Simulation summary

With DFT-r2SCAN, we obtain for (100) cleavage of AuCu$_{3}$ (Pm$\bar{3}$m, no. 221) (L1₂ structure, cleaved between planes 1.87 Å apart, pure Cu termination on one face and mixed Cu–Au on the other) a surface broken bond density D$_{b}$ of 57.4 per nm² and a longitudinal elastic constant normal to the plane of 207 GPa.

With DFT-r2SCAN, we obtain for (0001) cleavage of vanadium disilicide (P6$_{2}$22, no. 180) (C40, V–Si/V–Si cleavage, interplanar distance 2.11 Å at the cut) a surface broken bond density D$_{b}$ of 33.7 per nm² and a longitudinal elastic constant normal to the plane of 468 GPa.

Calculations on (11$\bar{2}$0) cleavage of lithium tantalate (R3c, no. 161) (LiNbO$_{3}$ prototype, corrugated fracture plane with 0.72 Å of interlocking, O termination on both faces) with DFT-r2SCAN yield a surface broken bond density D$_{b}$ of 29.3 per nm² and a longitudinal elastic constant normal to the plane of 249 GPa.

Calculations on (100) cleavage of hafnium carbide (Fm$\bar{3}$m, no. 225) (cleaved between atomic layers 2.32 Å apart, each surface terminated by both Hf and C) with DFT-r2SCAN yield a surface broken bond density D$_{b}$ of 18.6 per nm² and a longitudinal elastic constant normal to the plane of 534 GPa.